{"compound": "the reaction MoO2Cl2* → MoO2Cl* + Cl* on Si-terminated Mo3Si(110) precovered with 3.7 N(CH3)2 per nm²", "system": "1.35 nm² cell", "method": "harmonic transition-state theory on RPBE//rev-vdW-DF2", "remark": "the layer rearranges into a higher form than its reference, and a lower one may exist; the search may have missed a lower arrangement of the layer; may be too fast, as any rise to the separated fragments isn't counted", "log10 γ (reaction probability per gas-phase collision with the surface, no blocking by the layer, 300 °C)": -16.1}
{"compound": "the reaction Ni(CH2CHCH2)(Cp)* → Ni(cyclo[CCHCHCHCH])(CH2CHCH2)* + H* on Ni/Si-terminated NiSi(111) precovered with 5.2 Cl per nm²", "system": "1.16 nm² cell", "method": "harmonic transition-state theory on RPBE//rev-vdW-DF2", "remark": "the layer rearranges into a higher form than its reference, and a lower one may exist; the search may have missed a lower arrangement of the layer; may be too fast, as any rise to the separated fragments isn't counted", "log10 γ (reaction probability per gas-phase collision with the surface, no blocking by the layer, 300 °C)": -22.0}
{"compound": "reaction CoCp(CO)2* → Co(cyclo[CCHCHCHCH])(CO)2* + H* on Co/Si-terminated CoSi(100) precovered with 20.5 Co per nm²", "system": "1.56 nm² surface supercell", "method": "harmonic transition-state theory on r2SCAN+rVV10//rev-vdW-DF2", "remark": "the same calculation in rev-vdW-DF2 missed its lab check on clean surfaces' barriers; the energy of spin polarization is rev-vdW-DF2's; the slab's lower magnetic state isn't used; may be too fast, as any rise to the separated fragments isn't counted", "log10 of the reactive sticking probability at 300 °C": 0.0}
{"compound": "SiHCl3* → SiCl3* + H* over Si-terminated TaSi2(10-12) in the presence of 7.9 CH3O per nm²", "system": "1.53 nm² surface supercell", "method": "harmonic transition-state theory on RPBE//rev-vdW-DF2", "remark": "the layer has a lower arrangement that the search missed; the surface itself rearranges; counts from the reactant's rearranged layer; the search may have missed a lower arrangement of the layer; may include a further rebuilding of the surface; the barrier may be too low, as DFT didn't follow the whole path; may be too fast, as any rise to the separated fragments isn't counted", "log10 γ (reaction probability per gas-phase collision with the surface, no blocking by the layer, 300 °C)": -13.6}
{"compound": "the reaction (CH3)2NNH2* → CH3N(CH2)NH2* + H* on Ru(0001) precovered with 1.3 dmbd per nm²", "system": "1.59 nm² cell, dmbd: 2,3-dimethylbutadiene", "method": "harmonic transition-state theory on rev-vdW-DF2", "remark": "this method missed its lab check on clean surfaces' barriers; any barrier to entering the layer is left out; may be too fast, as any rise to the separated fragments isn't counted", "log10 γ (reaction probability per gas-phase collision with the surface, no blocking by the layer, 300 °C)": 0.0}
{"compound": "N2H4* dissociation to NH2NH* + H* on CH2CHCH2/Ir(111) with 2.9 CH2CHCH2 species/nm²", "system": "1.03 nm² surface supercell", "method": "harmonic transition-state theory on r2SCAN+rVV10//rev-vdW-DF2", "remark": "the same calculation in rev-vdW-DF2 missed its lab check on clean surfaces' barriers; any barrier to entering the layer is left out", "log10 γ (reaction probability per gas-phase collision with the surface, no blocking by the layer, 300 °C)": 0.0}
{"compound": "decomposition of surface-bound MoF5 to surface-bound MoF4 and F on Mo(110) with 14.3 coadsorbed Al atoms per nm²", "system": "1.12 nm² surface supercell", "method": "harmonic transition-state theory on optB88-vdW//rev-vdW-DF2", "remark": "the same calculation in rev-vdW-DF2 missed its lab check on clean surfaces' barriers; may be too fast, as any rise to the separated fragments isn't counted", "log10 of the reactive sticking probability at 300 °C": 0.0}
{"compound": "elementary reaction SiF4* → SiF3* + F* on Si-terminated WSi2(112) (tetragonal phase) at a preadsorbed Si coverage of 14.5 nm⁻²", "system": "1.24 nm² surface supercell", "method": "harmonic transition-state theory on optB88-vdW//rev-vdW-DF2", "remark": "the same calculation in rev-vdW-DF2 missed its lab check on clean surfaces' barriers; the barrier may be far too high, as the path may not begin at the reactant's lowest pose; the search may have missed a lower arrangement of the layer; DFT didn't follow the whole path", "log10 of the reactive sticking probability at 300 °C": -6.3}
{"compound": "reaction Al(CH3)2Cl* → Al(CH3)2* + Cl* on Al-terminated γ-TiAl(110) precovered with 6.6 I per nm²", "system": "1.37 nm² surface supercell", "method": "harmonic transition-state theory on optB88-vdW//rev-vdW-DF2", "remark": "the same calculation in rev-vdW-DF2 missed its lab check on clean surfaces' barriers; the surface itself rearranges; the layer rearranges into a higher form than its reference, and a lower one may exist; may include a further rebuilding of the surface; any barrier to entering the layer is left out; may be too fast, as any rise to the separated fragments isn't counted", "log10 γ (reaction probability per gas-phase collision with the surface, no blocking by the layer, 300 °C)": -3.6}
{"compound": "the reaction NiCp(NO)* → Ni(Cp)* + NO* on Si-terminated NiSi2(111) precovered with 7.8 Cl per nm²", "system": "1.15 nm² cell", "method": "harmonic transition-state theory on optB88-vdW//rev-vdW-DF2", "remark": "the same calculation in rev-vdW-DF2 missed its lab check on clean surfaces' barriers; the surface itself rearranges; the layer rearranges into a higher form than its reference, and a lower one may exist; any barrier to entering the layer is left out; only an estimate, as no saddle converged; may be too fast, as any rise to the separated fragments isn't counted", "log10 γ (reaction probability per gas-phase collision with the surface, no blocking by the layer, 300 °C)": -9.1}
{"compound": "reaction AlH3(N(CH3)3)* → AlH2(N(CH3)3)* + H* on Al/Ir-terminated IrAl(110) precovered with 2.9 PF3 per nm²", "system": "1.02 nm² surface supercell", "method": "harmonic transition-state theory on r2SCAN+rVV10//rev-vdW-DF2", "remark": "the same calculation in rev-vdW-DF2 missed its lab check on clean surfaces' barriers; may be too fast, as any rise to the separated fragments isn't counted", "log10 γ (reaction probability per gas-phase collision with the surface, no blocking by the layer, 300 °C)": 0.0}
{"compound": "HCOOH* dissociation to CHOH* + O* on PF3/Rh(111) with 3.0 PF3 species/nm²", "system": "1.01 nm² surface supercell", "method": "harmonic transition-state theory on optB88-vdW//rev-vdW-DF2", "remark": "the same calculation in rev-vdW-DF2 missed its lab check on clean surfaces' barriers; the barrier may be too high, as the path starts above the reactants' lowest state; any barrier to entering the layer is left out", "log10 γ (reaction probability per gas-phase collision with the surface, no blocking by the layer, 300 °C)": -6.0}
{"compound": "elementary step Si3H8* → SiH3SiHSiH3* + H* on RuSi(110) (CsCl structure, Ru/Si termination) precovered with 7.2 Cl nm⁻²", "system": "0.97 nm² surface supercell", "method": "harmonic transition-state theory on rev-vdW-DF2", "remark": "this method missed its lab check on clean surfaces' barriers; the barrier may be too high, as the path starts above the reactants' lowest state; the surface itself rearranges; any barrier to entering the layer is left out", "log10 γ (reaction probability per gas-phase collision with the surface, no blocking by the layer, 300 °C)": 0.0}
{"compound": "cleavage of the N,N'-dimethylacetamidinate ligand from adsorbed AlH2(Me-amd) on Al/Co-terminated CoAl(110) (both fragments remaining adsorbed)", "system": "Me-amd: N,N'-dimethylacetamidinate", "method": "harmonic transition-state theory on RPBE//rev-vdW-DF2", "remark": "the path may rise further; a much lower path may exist; only an estimate, as no saddle converged", "log10 of the reactive sticking probability at 300 °C": -2.8}
{"compound": "the reaction Al(CH3)3* → Al(CH3)2* + CH3* on Al-terminated Al3Ti(110) precovered with 8.6 Br per nm²", "system": "1.4 nm² cell", "method": "harmonic transition-state theory on rev-vdW-DF2", "remark": "this method missed its lab check on clean surfaces' barriers; the layer has a lower arrangement that the search missed; the surface itself rearranges; counts from the reactant's rearranged layer; the top may be too high, as its layer is in a higher form than the reactant's; may include a further rebuilding of the surface; any barrier to entering the layer is left out", "log10 γ (reaction probability per gas-phase collision with the surface, no blocking by the layer, 300 °C)": -8.8}
{"compound": "reaction AlH2(Cp)* → AlH(Cp)* + H* on Al-terminated NiAl(100)", "method": "harmonic transition-state theory on optB88-vdW//rev-vdW-DF2", "remark": "the same calculation in rev-vdW-DF2 missed its lab check on barriers", "log10 of the reactive sticking probability at 300 °C": 0.0}